WMo$_{3}$Se$_{8}$ in P$\bar{6}$m2, #187 | r²SCAN+D3(BJ) | hole effective mass (harmonic mean over directions): 0.945 m₀
CSe$_{2}$ in Pa$\bar{3}$, #205, at 0.5 GPa | DFT-LDA | enthalpy difference with respect to the Cmce structure: 14.75 meV per atom